Calculations on an O atom (of a hydroxyl; neighbours Zn at 2.02 Å (which has 4 O), In at 2.15 Å (6 O), In at 2.46 Å (6 O); H at 0.969 Å; 0.97 Å from the defect) at interstitial H (charge +1; as a hydroxyl; nearest metals Zn at 2.4 Å, In at 2.6 Å, In at 2.7 Å, In at 2.8 Å and In at 2.8 Å) in a-InGaZnO4 model prepared by cooling at 3 K/ps with LAK on r2SCAN geometries (remark: such values missed their lab check; a learned potential made the glass) yield a ¹⁷O quadrupole coupling constant (C_Q) of -6.45 MHz and a quadrupolar asymmetry parameter η_Q of 0.38. With harmonic transition-state theory on rev-vdW-DF2, we obtain for the reaction SiH3N(CH3)2* → SiH2N(CH3)2* + H* on Si-terminated ZrSi2(021) (axes c < a < b) (remark: this method missed its lab check on barriers; DFT didn't follow the whole path) a log10 of the rate constant of the forward reaction in s⁻¹ at 200 °C of 9.8, a log10 of the rate constant of the forward reaction in s⁻¹ at 300 °C of 10.4, a log10 of the rate constant of the forward reaction in s⁻¹ at 400 °C of 10.9, a log10 of the reverse rate constant in s⁻¹ at 300 °C, per site at unit coverages of 2.1 and a log10 of the reactive sticking coefficient at 300 °C of 0.0. Calculations on N on a lattice site (N_Si) in c-Si (net spin 1 μB at charge 0 and 0 μB at charge -1) with r2SCAN (remark: such energies were too low in their lab check) yield an E_abs for electron photoemission to the conduction band from q = -1 (vertical) of 0.29 eV and a vertical emission energy for recombination of a valence band hole with the defect in charge state -1 of 0.48 eV. With HSE06-D3(BJ)//r2SCAN+rVV10, we obtain for bis(cyclopentadienyl)dimethylhafnium adsorbed on a full inhibitor layer of butylphosphonic acid (bound by BuPO3H2 + OH* → PC4H10O3* + H2O; 3.4 per nm²), less one molecule per cell, on amorphous SiO2 with 4.1 OH per nm² (1.45 nm² cell) (remark: not checked against measurements; one patch of a glass that a learned potential made; the slab has a lower form) an E_ads of the molecule (negative = bound) of -0.91 eV.